Computed values

We ran DFT-PBEsol on the band of the bend of NH bonded to two Si (mixed with the antisymmetric Si-N stretch of NH bonded to two Si; one mode per cell) at the reacting site after the step N-H* + Hf(NEtMe)4 → N-Hf(NEtMe)3* + HNEtMe on NH2/NH-terminated β-Si3N4(0001) (6.0 NH2 nm⁻², 6.0 NH nm⁻²) (1.5 nm² supercell) (remark: such values missed their lab check in r2SCAN+rVV10; the product may have lower forms) and found that its harmonic frequency ω is 1114 cm^-1.
When the N–Si complex (NO–SiIn) in bixbyite indium sesquioxide (charge +3, C1 symmetry, local vibrational mode: the 2nd highest of 6, shared by the defect's N and Si) is calculated with HSE06 at r2SCAN's lattice (remark: its lab check passed, but had no case like this), the harmonic frequency ω is 791 cm^-1.
When the band of the bend of SiH bonded to four Si (2 modes per cell) at the reacting site after the step SiH4(g) → SiH3* + H* (at an adatom and the nearest rest atom (bare Si and bare Si)) on clean Si(111)-2×2 with adatoms (1.5 nm² supercell) is calculated with r2SCAN+rVV10 (remark: the product may have lower forms), the harmonic band position averaged over modes with intensities as weights is 575 cm^-1 and the harmonic wavenumber after deuteration (H → D) is 422 cm^-1.
We ran DFT-PBEsol on the band of the antisymmetric C-H stretch of CH2 bonded to C and N (mixed with the symmetric C-H stretch of CH3 bonded to C; 2 modes per cell) at the reacting site after the step O-H* + O-Hf(NEtMe)3* → (O)2Hf(NEtMe)2* + HNEtMe (earlier: Hf(NEtMe)4 binds at O-H and loses NEtMe as HNEtMe) on amorphous SiO2 with 4.1 OH/nm² (1.5 nm² supercell) (remark: such values missed their lab check in r2SCAN+rVV10; one small patch, and a learned potential made the glass; the product may have lower forms) and found that its harmonic band position averaged over modes with intensities as weights is 2958 cm^-1.
When the Fe–H complex (Fe(Ga)–H(i)) in GaN (gallium(III) nitride) (charge 0, Cs symmetry, local vibrational mode: the 3rd highest of 4, a bend or wag of H across its bond to N) is calculated with DFT (r2SCAN), the harmonic frequency ω is 866 cm^-1 and the harmonic LVM frequency for ¹⁵N instead of ¹⁴N at one nitrogen located 1.03 Å from the defect hydrogen is 862 cm^-1.
We ran HSE06 at r2SCAN's lattice on the Be–O complex (Be(Si)–O(i)) in 4H-carborundum (4H polytype, charge -2, Cs symmetry, local vibrational mode: the highest of 5, mainly a stretch of C-O) and found that its harmonic frequency ω is 1227 cm^-1.
When the C–Ti complex (CO–TiZr) in monoclinic zirconium oxide (charge -2, at a 4-fold site of O, C1 symmetry, local vibrational mode: the only one, mainly a stretch of Ti-C) is calculated with PBEsol at r2SCAN's lattice (remark: its lab check passed, but had no case like this; the structure may be metastable in r2SCAN), the harmonic frequency ω is 839 cm^-1.
When the band of the O-H stretch of hydrogen-bonded OH bonded to two Al (one mode per cell) on amorphous Al2O3 with 7.2 OH/nm² (1.1 nm² supercell) is calculated with rev-vdW-DF2 (remark: such values missed their lab check in r2SCAN+rVV10; one small patch, and a learned potential made the glass), the harmonic frequency ω is 3228 cm^-1.